DFT results

* Co₂Pt₂NiAl₅ in No. 38, uniaxially strained by -1.2% along [010]: DFT (PBEsol) N(E) within ~0.2 eV of EF 0.528 states/eV per atom, spin polarization around the Fermi energy -2.33 %, strain energy 0.877 meV per atom, tension-positive uniaxial stress -1.900 GPa
* In₂ZnSiO₄ in No. 12: GAM N(E) within ~0.2 eV of EF 0.041 states/eV per atom
* CrIr in P4/mmm, on the lattice of VIr: DFT (r2SCAN) N(E) within ~0.2 eV of EF 0.936 states/eV per atom, average vF 5.024 10⁵ m/s, spin polarization around the Fermi energy 34.46 %, elastic tensor component C12 -0.22 GPa, elastic tensor component C13 168.2 GPa, elastic tensor component C33 364.8 GPa
* Cr₄NiGaC₂ in No. 187: r2SCAN+rVV10 N(E) within ~0.2 eV of EF 0.957 states/eV per atom